| Crystal | Space group | Theory | Density [g/cm³] | Energy above competing phases [meV/atom] | Cohesive energy [eV/atom] |
|---|---|---|---|---|---|
| NiLi2O2 | Immm, #71 | r²SCAN | 3.77 | -27 | 4.38 |